DFT results

Task: estimate the DFT-LDA result for TiNbN$_2$ (P4/mmm) (+1.6% biaxial strain in the (001) plane).
Answer: average DOS within approximately ±0.2 eV of the Fermi level 0.487 states/eV per atom, mean Fermi speed 7.589 10⁵ m/s and half-trace of the in-plane stress tensor (compression negative) 11.73 GPa